formula, space group, system, functional, remark, result
cubic Zn₁₅RhTe₁₆, "I-43m, cubic", -, r2SCAN+rVV10, -, ρ 5.78 g/cm³; energy above the convex hull of competing phases 57 meV per atom; cohesion energy 2.69 eV/atom
In4Hf3O12, P-1, -, DFT-HSE06, -, computed E_gap 4.28 eV
tetragonal Y₂Bi₂Ni₂ThO₄, "I4/mmm, tetragonal", -, r2SCAN+rVV10, -, formation energy -2.38 eV/atom
tetragonal Sr₂Ag₂SeSF₂, "P4/nmm, tetragonal", -, r2SCAN+rVV10, -, computed E_gap 1.44 eV
orthorhombic CsLiB₂C₁₄, "Pmmm, orthorhombic", -, DFT-r2SCAN, -, K_0 114 GPa
trigonal SrMg₅P₄, "P-3m1, trigonal", point defect Te_P, a hydrogen-like model (on r2SCAN's band mass), a hydrogen-like estimate, deepest defect transition level measured from the nearer of the VBM and CBM (HSE06) 0.02 eV; E_C − E_D for Te (HSE06) 0.02 eV
cubic disodium tungstate (Na₂WO₄), "Fd-3m, cubic", -, DFT-HSE06, -, "computed smallest direct band-gap energy E_g,dir 6.76 eV; computed band gap including spin-orbit coupling 6.75 eV"
orthorhombic La₅Nd₃O₁₂, "I2₁2₁2₁, orthorhombic", -, DFT-HSE06, -, V/N 17.9 Å³ per atom
tetragonal CsCaSb, "P4/nmm, tetragonal", -, r2SCAN+rVV10, -, formation energy -1.03 eV/atom
Al3BC, P63cm, -, "r2SCAN, harmonic", -, lowest zone-centre optical mode frequency calculated with r2SCAN (negative if imaginary) 119 cm^-1; r2SCAN frequency of the highest-lying Γ phonon before the LO-TO correction 863 cm^-1; r2SCAN frequency of the softest cell-doubling mode (imaginary shown as negative) 98 cm^-1; most negative vibrational frequency with the r2SCAN meta-GGA (0 if all frequencies are real) 0 cm^-1; phonon cutoff frequency from r2SCAN 863 cm^-1; phonon DOS centroid (r2SCAN) 448 cm^-1
monoclinic MgWN₂, "P2₁/m, monoclinic", -, r2SCAN+rVV10, -, computed E_gap 0.00 eV
trigonal CsCuMo₂O₈(11-20) surface, "P-3, trigonal", on: anion, r2SCAN+U, -, adsorption energy of atomic hydrogen on a surface anion -2.04 eV